DFT results

compound & space group & theory & result \\
\hline
BaLaSe2 & R-3m & r²SCAN & formation energy -2.29 eV/atom \\
Cd7InP16 & P1 & r2SCANh & formation energy -0.18 eV/atom \\
rhombohedral NdAlO3 & - & r²SCAN & electron mass in the lightest direction 0.85 mₑ; electron mass in the heaviest direction 0.90 mₑ; electrons' distance to the next band at their edge 0.00 eV; electrons' least distance to the next band, among the states near their edge 0.00 eV; distance from the electrons' edge to the other spin's 0.00 eV; hole mass in the lightest direction 1.73 mₑ \\
Fe2Al3 & I4/mmm & r²SCAN & bulk modulus 123 GPa \\